Simulation summary

At the r²SCAN+rVV10 level, Hf2SnSe4Te2 in P3m1 (remark: doubtful: it includes the strain energy of another functional's geometry) shows a formation energy of -0.98 eV/atom. At the RPBE level, a two-dimensional crystal of VPbPCl (with the lattice vectors of TaPbPCl) (remark: doubtful) shows a workfunction of 3.74 eV. According to DFT-PBE, ordered Hf0.75Ti0.25W2 in R3m (uniaxial strain ∥ [0001]: +0.8%) has a near-Fermi-level density of states (DOS, window half-width ≈ 0.4 eV) of 0.476 states/eV per atom, an elastic strain energy of 0.915 meV per atom and an axial stress under uniaxial loading (tensile positive) of 2.164 GPa. According to DFT-PBE, ordered Sn0.125Si0.875 in P-43m ((001)-plane biaxial strain: +1%) has a softest optical mode frequency at q = 0 (negative if unstable) of 98.82 1/cm. At the DFT-PBE level, Pb3ZrTi2O9 in P4mm shows a theoretical lowest direct bandgap of 2.893 eV. At the SevenNet-l3i5 (machine-learned potential) level, CdZn2Te3 in P3m1 shows a G_H of 16.24 GPa, a VRH-averaged elastic modulus E of 42.89 GPa, a C11 of 65.52 GPa, a C12 of 28.32 GPa, a C13 of 24.12 GPa and a C33 of 74.24 GPa. According to DFT-PBEsol, Hf4AgZnAl6 in C2/m (+4.5% shear, axes [010] and [100]) has a near-Fermi-level density of states (DOS, window half-width ≈ 0.4 eV) of 0.563 states/eV per atom, an elastic strain energy of 9.451 meV per atom and a shear stress component of 3.987 GPa. According to SevenNet-l3i5 (machine-learned potential), Hg3Cd3STe5 in Pmmm (under 6 GPa) has a volume per atom of 25.3 Å³/atom. At the DFT-PBE level, HfZrNb2O8 in C222 (remark: doubtful) shows a near-Fermi-level density of states (DOS, window half-width ≈ 0.4 eV) of 0.527 states/eV per atom. At the DFT (LDA) level, ordered SnS0.5Se0.5 in R-3m shows a volume per atom of 24.4 Å³/atom. At the DFT-r2SCAN level, BaPbZr2O6 in Pmm2 (remark: doubtful) shows a hole effective mass m_h* harmonically averaged over directions of 1.738 m_0. At the DFT-PBE level, Cu4HfSnO8 in P2/m shows a near-Fermi-level density of states (DOS, window half-width ≈ 0.4 eV) of 0.603 states/eV per atom.